CaPd$_{4}$SnP$_{2}$ (space group P4/mmm, tetragonal) / r2SCAN / d$_{NN}$(P–P): 2.21 Å / closest Pd–P contact distance: 2.42 Å / closest Pd–Sn contact distance: 2.69 Å / closest Ca–Pd contact distance: 3.11 Å
UNp$_{4}$S$_{10}$ (space group I4/m, tetragonal) / r2SCAN / closest Np–S contact distance: 2.81 Å / closest U–S contact distance: 2.82 Å
orthorhombic Tm-123 / r2SCAN / closest Cu–O contact distance: 1.85 Å / closest Tm–O contact distance: 2.35 Å / closest Ba–O contact distance: 2.72 Å
CaCo$_{3}$Si$_{2}$ (space group Imma, orthorhombic) / r2SCAN / closest Co–Si contact distance: 2.26 Å / closest Ca–Co contact distance: 2.95 Å
HfIr6Si4 (space group P-6m2) / r2SCAN / closest Ir–Si contact distance: 2.35 Å / closest Hf–Ir contact distance: 2.99 Å
Sn4Sb2P (space group R-3m) / r2SCAN+rVV10 / closest Sn–P contact distance: 2.83 Å / closest Sn–Sb contact distance: 2.91 Å
Ti$_{3}$SnCN (space group P$\bar{3}$m1, trigonal) / r2SCAN / closest Ti–C contact distance: 2.09 Å / closest Ti–N contact distance: 2.09 Å / closest Ti–Sn contact distance: 2.93 Å
Sc$_{6}$CrO$_{12}$ (space group R$\bar{3}$, rhombohedral) / r2SCAN / closest Cr–O contact distance: 1.84 Å / closest Sc–O contact distance: 2.02 Å
Rh5GeB2 (space group Immm) / r2SCAN / closest Rh–B contact distance: 2.14 Å / closest Rh–Ge contact distance: 2.73 Å
ScTiPt$_{2}$Cu$_{2}$Al$_{2}$ (space group P$\bar{4}$m2, tetragonal) / r2SCAN / closest Pt–Al contact distance: 2.62 Å / closest Ti–Pt contact distance: 2.62 Å / closest Cu–Al contact distance: 2.63 Å / closest Ti–Cu contact distance: 2.63 Å / closest Sc–Cu contact distance: 2.74 Å
ScZr$_{3}$Fe (space group Pnma, orthorhombic) / r2SCAN / closest Zr–Fe contact distance: 2.59 Å / closest Sc–Fe contact distance: 2.67 Å / closest Sc–Zr contact distance: 3.12 Å
KLiPuO$_{3}$ (space group P2$_{1}$/m, monoclinic) / r2SCAN+U / closest Li–O contact distance: 1.88 Å / closest Pu–O contact distance: 2.13 Å / closest K–O contact distance: 2.81 Å
K$_{2}$EuMgSb$_{2}$ (space group Pmc2$_{1}$, orthorhombic) / r2SCAN+rVV10 / closest Mg–Sb contact distance: 2.90 Å / closest Eu–Sb contact distance: 3.27 Å / closest K–Sb contact distance: 3.38 Å
LaY$_{2}$Rh (space group Pnma, orthorhombic) / r2SCAN / closest La–Rh contact distance: 2.65 Å / closest Y–Rh contact distance: 2.88 Å
Ni$_{14}$AlSi (space group P4/mmm, tetragonal) / r2SCAN / d$_{NN}$(Ni–Ni): 2.45 Å / closest Ni–Si contact distance: 2.46 Å / closest Ni–Al contact distance: 2.47 Å
K$_{3}$PdO$_{2}$ (space group Pnnm, orthorhombic) / r2SCAN / closest Pd–O contact distance: 1.95 Å / closest K–O contact distance: 2.59 Å
FeInGaF$_{6}$ (space group C2, monoclinic) / r2SCAN+U / closest Ga–F contact distance: 1.89 Å / closest Fe–F contact distance: 2.07 Å / closest In–F contact distance: 2.74 Å
K2AgInF6 (space group R-3) / r2SCAN / closest In–F contact distance: 2.08 Å / closest Ag–F contact distance: 2.42 Å / closest K–F contact distance: 2.64 Å
zinc tantalate (space group Imm2, orthorhombic) / r2SCAN / closest Ta–O contact distance: 1.92 Å / closest Zn–O contact distance: 1.96 Å
Mn$_{3}$Pt$_{12}$Al (space group P4/mmm, tetragonal) / r2SCAN / closest Pt–Al contact distance: 2.74 Å / d$_{NN}$(Pt–Pt): 2.74 Å / closest Mn–Pt contact distance: 2.76 Å
ZrTaV$_{4}$ (space group F$\bar{4}$3m, cubic) / r2SCAN / d$_{NN}$(V–V): 2.55 Å / closest Ta–V contact distance: 2.99 Å / closest Zr–V contact distance: 2.99 Å
Zr$_{2}$TaCo$_{2}$ (space group Immm, orthorhombic) / r2SCAN / closest Ta–Co contact distance: 2.40 Å / closest Zr–Co contact distance: 2.82 Å
C$_{21}$H$_{15}$NO$_{3}$ (space group P$\bar{1}$, triclinic) / r2SCAN+rVV10 / closest H–O contact distance: 1.00 Å / closest C–H contact distance: 1.08 Å / closest C–O contact distance: 1.24 Å / closest C–N contact distance: 1.34 Å / d$_{NN}$(C–C): 1.37 Å
ordered Rb$_{0.5}$Na$_{0.5}$BCl$_{4}$ (space group R$\bar{3}$m, rhombohedral) / r2SCAN+rVV10 / closest B–Cl contact distance: 1.83 Å / closest Na–Cl contact distance: 2.92 Å / closest Rb–Cl contact distance: 3.59 Å